Calculated properties

a mean-field microkinetic model on optB88-vdW//rev-vdW-DF2 (worse than guessing on published processes) predicts that Co(acac)2-based thermal ALD of cobalt on cobalt (0001) with N<sub>2</sub>O as the reactant gas (doses: 10 Pa for 2 s then 100 Pa for 10 s, with 5 s purges, acac: acetylacetonate) (remark: this model missed its lab check; the model has no sink for the precursor's carbon, so any that stays limits growth; saturation is unsure, as dense layers rebuild the surface; self-limited growth) has a net Co gain per ALD cycle at a substrate temperature of 300 °C of 2.4 atoms/nm² and a net Co gain per ALD cycle at a substrate temperature of 400 °C of 2.6 atoms/nm².
a mean-field microkinetic model on optB88-vdW//rev-vdW-DF2 (worse than guessing on published processes) gives sequential thermal exposure of Co/Si-terminated CoSi<sub>2</sub>(110) to the amidinate Co(iPr-amd)2 and then SiH<sub>2</sub>Cl<sub>2</sub> for CoSi<sub>2</sub> ALD (doses: 10 Pa for 2 s then 100 Pa for 10 s, with 5 s purges, iPr-amd: N,N'-diisopropylacetamidinate) (remark: this model missed its lab check; the precursor already loosens a ligand as it lands; the model has no sink for the precursor's carbon, so any that stays limits growth; some by-products' volatility is assumed; no growth of CoSi2, with solid C favoured; that may be false, as this functional puts deposition too far uphill; not yet steady) a net Co gain per ALD cycle at a substrate temperature of 100 °C of 0.024 atoms/nm², a net Si gain per ALD cycle at a substrate temperature of 100 °C of 0.049 atoms/nm², a net Co gain per ALD cycle at a substrate temperature of 400 °C of 0.015 atoms/nm² and a net Si gain per ALD cycle at a substrate temperature of 400 °C of 0.031 atoms/nm².